## copper oxide Cu2O in Pn-3m, cubic, substitutional Zn on the Cu site (Zn_Cu), charge -1
r²SCAN results
remark: such values missed their lab check, which had only other elements
Cu 2p binding energy shift relative to defect-free bulk in the initial-state approximation (single atom 3.8 Å from the defect centre): -0.61 eV